Calculated properties

formula	space group	method	result
ordered AgGa₀.₅Al₀.₅	Pmm2, No. 25	r2SCAN	3p orbital population per Al atom (occupied states) 2.3; barycentre of the filled part of the Al 3p band referenced to the Fermi energy -4.20 eV
KYC₈O₈	P4/mcc, No. 124	r2SCAN shifted to the HSE06 gap	photon energy hν at the 1 per micron onset of direct absorption 4.01 eV; computed absorption onset energy minus bandgap 0.30 eV; photon energy hν at the 10 per micron onset of direct absorption 4.80 eV; linear absorption coefficient (direct transitions, 589 nm) 0.00 per μm; ideal solar cell efficiency for a 0.5 μm thick absorber with direct absorption only 0.0 %
Ti2Ni2Au	P4/mbm	r2SCAN	mean atomic volume 13.9 Å³ per atom
AgUNbO₆	P3̄1c, No. 163	HSE06	computed energy band gap 2.87 eV